crystal & case & method & remark & result \\
\hline
clean W(110) & reaction Hf(NMe2)4 → Hf(NMe2)3* + NMe2* (Hf(NMe2)4 = tetrakis(dimethylamido)hafnium) at a full inhibitor layer of benzotriazole (bound by benzotriazole → C6H5N3*; 2.0 per nm²), 1.48 nm² cell, gas at 10 Pa & transition-state theory on r2SCAN+rVV10 & not checked against measurements; with estimated vibrations & log10(net TOF / s⁻¹) at 150 °C, without competing reactions -15.2; log10(net TOF / s⁻¹) at 250 °C, without competing reactions -13.7; log10(net TOF / s⁻¹) at 350 °C, without competing reactions -12.6 \\
bare TiN(100) & reaction Mo(NtBu)2(NMe2)2 → Mo(NtBu)2(NMe2)* + NMe2* (Mo(NtBu)2(NMe2)2 = bis(tert-butylimido)bis(dimethylamido)molybdenum) at a full inhibitor layer of acetic acid (bound by AcOH → C2H3O2* + ½ H2; 5.6 per nm²), 1.78 nm² cell, gas at 10 Pa & transition-state theory on optB88-vdW//r2SCAN+rVV10 & not checked against measurements; a higher saddle may lie on the way; a surface atom is drawn up, over an unknown barrier; from a constrained structure, not a true saddle; its electronic state is in doubt; the inhibitors move aside, over an unknown barrier; the product can fall back, so it assumes a further step that takes 1 s; with estimated vibrations & log10(net TOF / s⁻¹) at 150 °C, without competing reactions -49.1; log10(net TOF / s⁻¹) at 250 °C, without competing reactions -43.4; log10(net TOF / s⁻¹) at 350 °C, without competing reactions -39.4 \\
amorphous HfO2 with 6.7 OH per nm² & reaction [CH3S]* + HfCp(NMe2)3 → NMe2* + [CH3S]Hf(C5H5)(NMe2)2 (HfCp(NMe2)3 = (cyclopentadienyl)tris(dimethylamido)hafnium) at a full inhibitor layer of methanethiol (bound by MeSH + OH* → CH3S* + H2O; 3.3 per nm²), less one molecule per cell,, 1.19 nm² cell, gas at 10 Pa & transition-state theory on HSE06-D3(BJ)//r2SCAN+rVV10 & not checked against measurements; one patch of a glass that a learned potential made; with estimated vibrations & log10(net TOF / s⁻¹) at 150 °C, without competing reactions -5.7; log10(net TOF / s⁻¹) at 250 °C, without competing reactions -4.2; log10(net TOF / s⁻¹) at 350 °C, without competing reactions -4.3 \\
amorphous SiO$_2$ surface bearing 4.1 OH groups per nm² & reaction O-[C4H12NSi]* + MoCl5 → O-MoCl4* + [C4H12NSi]Cl at a full inhibitor layer of bis(dimethylamino)dimethylsilane (bound by SiMe2(NMe2)2 + H* → SiC4H12N* + C2H7N; 2.1 per nm²), 1.45 nm² cell, gas at 10 Pa & transition-state theory on rev-vdW-DF2//r2SCAN+rVV10 & not checked against measurements; one patch of a glass that a learned potential made; the slab has a lower form; with estimated vibrations & log10(net TOF / s⁻¹) at 250 °C, without competing reactions -19.2; log10(net TOF / s⁻¹) at 400 °C, without competing reactions -15.2; log10(net TOF / s⁻¹) at 550 °C, without competing reactions -12.6 \\
amorphous Si3N4 with 4.3 NH2 and 4.3 NH per nm² & reaction Mo(CO)6 → MoC6O6(NH2)* (in which the surface's Si-N bond parts, with what it took from the surface in brackets) at a full inhibitor layer of butyltrihydroxysilane (bound by Si(nBu)(OH)3 + NH2* → SiC4H11O3* + NH3; 3.4 per nm²), less one molecule per cell,, 1.16 nm² cell, gas at 10 Pa & transition-state theory on rev-vdW-DF2//r2SCAN+rVV10 & not checked against measurements; its edge-sharing tetrahedra may be unusually reactive; one patch of a glass that a learned potential made; the product can fall back, so it assumes a further step that takes 1 s; the reference layer relaxed to a lower form; the slab has a lower form; with estimated vibrations & log10(net TOF / s⁻¹) at 150 °C, without competing reactions -19.9; log10(net TOF / s⁻¹) at 250 °C, without competing reactions -18.7; log10(net TOF / s⁻¹) at 350 °C, without competing reactions -17.8 \\
native cobalt oxide, modelled as wurtzite CoO(0001) with 5.7 bridging OH/nm² & reaction O-H* + HfCl4 → O-HfCl3* + HCl at a full inhibitor layer of aniline (bound by aniline + OH* → C6H6N* + H2O; 3.6 per nm²), 1.40 nm² cell, gas at 10 Pa & transition-state theory on HSE06-D3(BJ)//r2SCAN+rVV10 & not checked against measurements; a higher saddle may lie on the way; from a constrained structure, not a true saddle; the rate leaves out the wait in a deeper state, so may be far too fast; with estimated vibrations & log10(net TOF / s⁻¹) at 150 °C, without competing reactions 2.0; log10(net TOF / s⁻¹) at 250 °C, without competing reactions 3.8; log10(net TOF / s⁻¹) at 350 °C, without competing reactions 4.1 \\
clean Cu(111) & reaction [C6H13S]* + Ru(tmm)(CO)3 → [C6H13S]Ru(tmm)(CO)2* + CO (Ru(tmm)(CO)3 = tricarbonyl(trimethylenemethane)ruthenium) at a full inhibitor layer of hexanethiol (bound by HexSH → C6H13S* + ½ H2; 6.1 per nm²), less one molecule per cell,, 1.48 nm² cell, gas at 10 Pa & transition-state theory on r2SCAN+rVV10 & not checked against measurements; a structure isn't fully relaxed; from a constrained structure, not a true saddle; the final products' energy is unknown; with estimated vibrations & log10(net TOF / s⁻¹) at 150 °C, without competing reactions -33.7; log10(net TOF / s⁻¹) at 250 °C, without competing reactions -27.4; log10(net TOF / s⁻¹) at 350 °C, without competing reactions -23.1 \\
bare Ru(0001) & reaction Hf(NEtMe)4 → C12H31HfN4* + H* (by C-H scission; Hf(NEtMe)4 = tetrakis(ethylmethylamido)hafnium) at a full inhibitor layer of butylphosphonic acid (bound by BuPO3H2 → PC4H10O3* + ½ H2; 5.7 per nm²), 1.57 nm² cell, gas at 10 Pa & transition-state theory on rev-vdW-DF2//r2SCAN+rVV10 & not checked against measurements; a structure isn't fully relaxed; a surface atom is drawn up, over an unknown barrier; from a constrained structure, not a true saddle; its electronic state is in doubt; the final products' energy is unknown; the inhibitors move aside, over an unknown barrier; the reference layer relaxed to a lower form; with estimated vibrations & log10(net TOF / s⁻¹) at 150 °C, without competing reactions -106.1; log10(net TOF / s⁻¹) at 250 °C, without competing reactions -87.2; log10(net TOF / s⁻¹) at 350 °C, without competing reactions -74.3 \\
amorphous WO3 with 4.1 OH per nm² (a model of tungsten's native oxide) & reaction [C2H5O]* + MoO2Cl2 → Cl* + [C2H5O]MoO2Cl at a full inhibitor layer of ethanol (bound by EtOH + OH* → C2H5O* + H2O; 3.4 per nm²), less one molecule per cell,, 1.46 nm² cell, gas at 10 Pa & transition-state theory on optB88-vdW//r2SCAN+rVV10 & not checked against measurements; from a constrained structure, not a true saddle; one patch of a glass that a learned potential made; the true top may be higher; with estimated vibrations & log10(net TOF / s⁻¹) at 250 °C, without competing reactions -3.7; log10(net TOF / s⁻¹) at 400 °C, without competing reactions -3.0; log10(net TOF / s⁻¹) at 550 °C, without competing reactions -2.6 \\
hydroxylated monoclinic ZrO2(-111), with 4.5 bridging OH per nm² & reaction O-H* + MoO2Cl2 → O-MoO2Cl* + HCl at a full inhibitor layer of ethanol (bound by EtOH + OH* → C2H5O* + H2O; 4.5 per nm²), less one molecule per cell,, 1.33 nm² cell, gas at 10 Pa & transition-state theory on HSE06-D3(BJ)//r2SCAN+rVV10 & not checked against measurements; a higher saddle may lie on the way; an unconfirmed saddle; the separated products may be too high; with estimated vibrations & log10(net TOF / s⁻¹) at 250 °C, without competing reactions 4.2; log10(net TOF / s⁻¹) at 400 °C, without competing reactions 4.2; log10(net TOF / s⁻¹) at 550 °C, without competing reactions 4.1 \\
amorphous Al$_2$O$_3$ surface bearing 7.2 OH groups per nm² & reaction C4H11Si* + H* → C4H10 + H2Si* at a full inhibitor layer of butylsilane (bound by SiH3(nBu) + H* → SiC4H11* + H2; 2.7 per nm²), 1.11 nm² cell & transition-state theory on optB88-vdW//r2SCAN+rVV10 & r2SCAN+rVV10 missed its lab check on layers' densities and losses; one patch of a glass that a learned potential made; the loss may only thin the layer; the slab has a lower form; with estimated vibrations & log10(net TOF / s⁻¹) at 150 °C, without competing reactions -6.5; log10(net TOF / s⁻¹) at 250 °C, without competing reactions -2.8; log10(net TOF / s⁻¹) at 350 °C, without competing reactions -0.3; log10(net TOF / s⁻¹) at 450 °C, without competing reactions 1.6 \\
clean Mo(110) & reaction TaCl5 → TaCl4* + Cl* at a full inhibitor layer of aniline (bound by aniline → C6H6N* + ½ H2; 2.6 per nm²), less one molecule per cell,, 1.54 nm² cell, gas at 10 Pa & transition-state theory on rev-vdW-DF2//r2SCAN+rVV10 & not checked against measurements; the product can fall back, so it assumes a further step that takes 1 s; with estimated vibrations & log10(net TOF / s⁻¹) at 250 °C, without competing reactions -4.6; log10(net TOF / s⁻¹) at 400 °C, without competing reactions -3.6; log10(net TOF / s⁻¹) at 550 °C, without competing reactions -2.9 \\
Si(100)-2×1:H, with a single H on every dimer atom & reaction Si-H* + Mo(C6H6)2 → Si-Mo(C6H6)(C6H6·H)*, 1.18 nm² cell, gas at 10 Pa & transition-state theory on r2SCAN+rVV10 & this method missed its lab check on sticking probabilities; a lower path may exist; a structure isn't fully relaxed; with estimated vibrations & log10(net TOF / s⁻¹) at 150 °C, without competing reactions -18.4; log10(net TOF / s⁻¹) at 250 °C, without competing reactions -14.7; log10(net TOF / s⁻¹) at 350 °C, without competing reactions -12.2; log10(net TOF / s⁻¹) at 450 °C, without competing reactions -10.5 \\
amorphous TiO2 with 4.1 OH per nm² & reaction O-H* + MoF6 → O-MoF5* + HF (with that O pulled off the surface in the product's settled form), 1.46 nm² cell, gas at 10 Pa & transition-state theory on rev-vdW-DF2//r2SCAN+rVV10 & this method missed its lab check on sticking probabilities; a higher saddle may lie on the way; an unconfirmed saddle; one patch of a glass that a learned potential made; with estimated vibrations & log10(net TOF / s⁻¹) at 150 °C, without competing reactions -0.1; log10(net TOF / s⁻¹) at 250 °C, without competing reactions -0.1; log10(net TOF / s⁻¹) at 350 °C, without competing reactions -0.1; log10(net TOF / s⁻¹) at 450 °C, without competing reactions -0.1 \\
a-Si$_2$N$_2$O surface with 1.7 NH$_2$ nm⁻², 3.4 OH nm⁻² and 3.4 NH nm⁻² & reaction O-H* + HfCl4 → O-HfCl3* + HCl, 1.18 nm² cell, gas at 10 Pa & transition-state theory on rev-vdW-DF2//r2SCAN+rVV10 & this method missed its lab check on sticking probabilities; includes a surface proton's move; its edge-sharing tetrahedra may be unusually reactive; one patch of a glass that a learned potential made; the adsorbed by-product has given its proton to another atom; the saddle may be that of another motion; the slab has a lower form & log10(net TOF / s⁻¹) at 150 °C, without competing reactions 1.4; log10(net TOF / s⁻¹) at 250 °C, without competing reactions 3.6; log10(net TOF / s⁻¹) at 350 °C, without competing reactions 3.7; log10(net TOF / s⁻¹) at 450 °C, without competing reactions 3.2 \\